DFT (PBEsol) predicts that a neutral interstitial argon atom (Ar_{i}) in germanium-IV (32-atom supercell) has a density of states within about 0.4 eV of the Fermi energy of 0.273 states/eV per atom.